First-principles data

Task: estimate the binary-encounter-Bethe (BEB) theory on Hartree-Fock orbitals with an ωB97M-V threshold result for gaseous SiCl3(OAc) (name: (acetato)trichlorosilane) (remark: not checked against measurements).
Answer: total electron impact ionisation cross-section at 12 eV 0.0851 Å²

Task: estimate the binary-encounter-Bethe (BEB) theory on G0W0 levels//ωB97X-D3(BJ) result for gaseous SiHEt3 (name: triethylsilane) (remark: not checked against measurements).
Answer: total electron impact ionisation cross-section at 12 eV 0.559 Å², total electron impact ionisation cross-section at 15 eV 2.84 Å², total electron impact ionisation cross-section at 20 eV 8.15 Å², total electron impact ionisation cross-section at 30 eV 15.7 Å², total electron impact ionisation cross-section at 50 eV 21.4 Å² and total electron impact ionisation cross-section at 70 eV 22.3 Å²

Task: estimate the binary-encounter-Bethe (BEB) theory on G0W0 levels//ωB97X-D3(BJ) result for gaseous RuFCl (name: chlorofluororuthenium) (remark: not checked against measurements).
Answer: total electron impact ionisation cross-section at 12 eV 0.231 Å², total electron impact ionisation cross-section at 15 eV 1.37 Å², total electron impact ionisation cross-section at 20 eV 3.59 Å², total electron impact ionisation cross-section at 30 eV 6.56 Å², total electron impact ionisation cross-section at 50 eV 9.07 Å² and total electron impact ionisation cross-section at 70 eV 9.77 Å²

Task: estimate the binary-encounter-Bethe (BEB) theory on G0W0 levels//ωB97X-D3(BJ) result for gaseous HOCH2CH2OH (name: ethylene glycol) (remark: not checked against measurements).
Answer: total electron impact ionisation cross-section at 12 eV 0.132 Å², total electron impact ionisation cross-section at 15 eV 0.809 Å², total electron impact ionisation cross-section at 20 eV 2.58 Å², total electron impact ionisation cross-section at 30 eV 5.59 Å², total electron impact ionisation cross-section at 50 eV 8.44 Å² and total electron impact ionisation cross-section at 70 eV 9.30 Å²

Q: What does binary-encounter-Bethe (BEB) theory on G0W0 levels//ωB97X-D3(BJ) give for gaseous AlHBr2 (name: dibromohydridoaluminium) (remark: not checked against measurements)?
A: The total electron impact ionisation cross-section at 12 eV is 0.340 Å², the total electron impact ionisation cross-section at 15 eV is 2.37 Å², the total electron impact ionisation cross-section at 20 eV is 5.62 Å², the total electron impact ionisation cross-section at 30 eV is 9.34 Å², the total electron impact ionisation cross-section at 50 eV is 11.6 Å² and the total electron impact ionisation cross-section at 70 eV is 11.6 Å².

Q: What does binary-encounter-Bethe (BEB) theory on G0W0 levels//ωB97X-D3(BJ) give for gaseous Al(GeH3)Cl2 (name: dichloro(germyl)aluminium) (remark: not checked against measurements)?
A: The total electron impact ionisation cross-section at 12 eV is 0.246 Å², the total electron impact ionisation cross-section at 15 eV is 2.35 Å², the total electron impact ionisation cross-section at 20 eV is 6.21 Å², the total electron impact ionisation cross-section at 30 eV is 11.0 Å², the total electron impact ionisation cross-section at 50 eV is 14.2 Å² and the total electron impact ionisation cross-section at 70 eV is 14.3 Å².

Q: What does binary-encounter-Bethe (BEB) theory on G0W0 levels//ωB97X-D3(BJ) give for gaseous SO2(OH) (name: hydroxodioxosulfur) (remark: not checked against measurements)?
A: The total electron impact ionisation cross-section at 12 eV is 0.0360 Å², the total electron impact ionisation cross-section at 15 eV is 0.392 Å², the total electron impact ionisation cross-section at 20 eV is 1.64 Å², the total electron impact ionisation cross-section at 30 eV is 3.98 Å², the total electron impact ionisation cross-section at 50 eV is 6.38 Å² and the total electron impact ionisation cross-section at 70 eV is 7.24 Å².

Q: What does binary-encounter-Bethe (BEB) theory on G0W0 levels//ωB97X-D3(BJ) give for gaseous IrOF (name: fluorooxoiridium) (remark: not checked against measurements)?
A: The total electron impact ionisation cross-section at 12 eV is 0.279 Å², the total electron impact ionisation cross-section at 15 eV is 1.01 Å², the total electron impact ionisation cross-section at 20 eV is 2.60 Å², the total electron impact ionisation cross-section at 30 eV is 5.02 Å², the total electron impact ionisation cross-section at 50 eV is 7.19 Å² and the total electron impact ionisation cross-section at 70 eV is 7.88 Å².